With PBEsol, we obtain for the band of the C-H stretch of CH2 bonded to C and N (the higher in wavenumber of 2 such; one mode per cell) at the reacting site before the step O-Hf(NEtMe)(OH)2* + H2O → O-Hf(OH)3* + HNEtMe (earlier: Hf(NEtMe)4 binds at O-H and loses NEtMe as HNEtMe, then H2O replaces the grafted group's NEtMe with OH, releasing HNEtMe (twice)) on α-cristobalite SiO2(101) with 4.9 single silanols per nm² (1.6 nm² cell) (remark: such values missed their lab check in r2SCAN+rVV10) a harmonic wavenumber of 2978 cm-1.